crystal; case; theory; remark; log10 θ_eq of the intact molecule at 250 °C, neglecting reactions
bare TiN(100); "HfCl4 adsorbed on a full inhibitor layer of pyridine (bound by pyridine → C5H4N* + ½ H2; 4.5 per nm²), 1.78 nm² cell, gas at 10 Pa"; transition-state theory on r²SCAN+rVV10; "not checked against measurements; with estimated vibrations"; -9.6
amorphous Al2O3 with 7.2 OH per nm²; SiH4 adsorbed, 1.11 nm² cell, gas at 10 Pa; transition-state theory on rev-vdW-DF2//r²SCAN+rVV10; "not checked against measurements; includes a surface proton's move; one patch of a glass that a learned potential made; the slab has a lower form"; -7.8
disordered RuO2 adlayer on Ru(0001) with surface OH coverage of 3.8 per nm² (model of native RuOx on Ru); MoF6 adsorbed, supercell area 1.57 nm², p_gas = 10 Pa; transition-state theory on r²SCAN+rVV10; "not checked against measurements; a structure isn't fully relaxed; one patch of a glass that a learned potential made; the reference surface relaxed to a lower form"; 0.0
W(110) (clean surface); "bis(ethylbenzene)molybdenum adsorbed on a full inhibitor layer of butanethiol (bound by BuSH → C4H9* + S* + ½ H2; 2.7 per nm²), supercell area 1.48 nm², p_gas = 10 Pa"; transition-state theory on r²SCAN+rVV10; "not checked against measurements; a structure isn't fully relaxed; with estimated vibrations"; -6.2